When Ga2GeS4 [Cccm] is calculated with r²SCAN, the electron mass (along b) is 0.35 m_e, the electron mass (along a) is 0.91 m_e and the electron mass (along c) is 1.2 m_e.

We ran r2SCAN+rVV10 on BiCuPdTe3 [P212121] and found that its electron mass (along c) is 0.29 m_e, its electron mass (along a) is 0.36 m_e and its electron mass (along b) is 0.48 m_e.

When Na5LaW4O16 [I41/a] is calculated with r²SCAN, the electron mass (in the ab plane) is 6.1 m_e and the electron mass (along c) is 10 m_e.

We ran r2SCAN+U on CsFePO4·6H2O [P1] and found that its electron mass (at 25° from the normal to the ab plane) is 0.52 m_e and its electron mass (across that direction) is 0.51 m_e.

When KOs(PO4)2 [R-3] is calculated with r²SCAN, the electron mass (in the ab plane) is 3.5 m_e.

We ran r2SCAN+rVV10 on CsRbSn2As2 [P3m1] and found that its electron mass (in the ab plane) is 0.13 m_e and its electron mass (along c) is 0.17 m_e.

We ran r2SCAN+rVV10 on AgSbS2 [P2_1/m] and found that its electron mass (at 11° from c) is 0.21 m_e, its electron mass (along b) is 0.48 m_e and its electron mass (at 11° from the normal to the bc plane) is 0.52 m_e.

We ran r2SCAN+rVV10 on C18H12Br2S4 [P2_1/c] and found that its electron mass (along a) is 1.5 m_e, its electron mass (along b) is 2.3 m_e and its electron mass (normal to the ab plane) is 6.0 m_e.

We ran r²SCAN on Na3O(OH) [Ima2] and found that its electron mass (along c) is 0.43 m_e, its electron mass (along b) is 0.43 m_e and its electron mass (along a) is 0.45 m_e.

When LiGeVTe3 [P21/m] is calculated with r2SCAN+rVV10, the electron mass (along b) is 4.2 m_e and the electron mass (at 14° from the normal to the ab plane) is 25 m_e.

When Sr2HfS4 [Pbam] is calculated with r2SCAN+rVV10, the electron mass (along c) is 0.27 m_e, the electron mass (along a) is 1.5 m_e and the electron mass (along b) is 2.5 m_e.

We ran r2SCAN+rVV10 on AcHBrCl [R3m] and found that its electron mass (in the ab plane) is 0.69 m_e and its electron mass (along c) is 1.3 m_e.

When Rb2MgNp2Se6 [C2/m] is calculated with r2SCAN+rVV10, the electron mass (along a) is 17 m_e and the electron mass (along b) is 18 m_e.

When CsPaIrO6 [Imma] is calculated with r²SCAN, the electron mass (along a) is 0.45 m_e, the electron mass (along c) is 2.2 m_e and the electron mass (along b) is 3.7 m_e.

We ran r²SCAN on Cu2CoGeSe4 [I-4] and found that its electron mass (in the ab plane) is 0.51 m_e and its electron mass (along c) is 0.55 m_e.

We ran r2SCAN+rVV10 on C16H12 [P2_1/c] and found that its electron mass (along b) is 2.9 m_e, its electron mass (at 3° from the normal to the ab plane) is 4.2 m_e and its electron mass (at 3° from a) is 12 m_e.

We ran r2SCAN+rVV10 on KCaTmBr6 [P-31c] and found that its electron mass (in the ab plane) is 2.3 m_e and its electron mass (along c) is 8.2 m_e.

We ran r2SCAN+rVV10 on KMgInAs2 [C2/m] and found that its electron mass (along b) is 0.096 m_e, its electron mass (at 6° from [101]) is 0.21 m_e and its electron mass (at 15° from [10−1]) is 0.28 m_e.

We ran r²SCAN on triclinic Mg2B2O5 and found that its electron mass (at 18° from the normal to the bc plane) is 0.38 m_e, its electron mass (at 36° from c) is 0.53 m_e and its electron mass (at 32° from the normal to the ac plane) is 0.60 m_e.

We ran r2SCAN+rVV10 on RbPbPS4 [Pnma] and found that its electron mass (along c) is 0.39 m_e and its electron mass (along b) is 0.86 m_e.

We ran r²SCAN on KEr(SO4)2 [P2_1/c] and found that its electron mass (at 8° from the normal to the ab plane) is 2.0 m_e, its electron mass (at 8° from a) is 4.4 m_e and its electron mass (along b) is 6.9 m_e.

When Ce2NCl2F [Ibam] is calculated with r2SCAN+U, the electron mass (along a) is 0.95 m_e, the electron mass (along c) is 0.96 m_e and the electron mass (along b) is 6.5 m_e.

When Pd2ZrO6 [P-31m] is calculated with r²SCAN, the electron mass (in the ab plane) is 1.3 m_e and the electron mass (along c) is 0.77 m_e.

When SrYAgTe2S [Cmcm] is calculated with r2SCAN+rVV10, the electron mass (along a) is 0.34 m_e, the electron mass (along b) is 0.63 m_e and the electron mass (along c) is 0.93 m_e.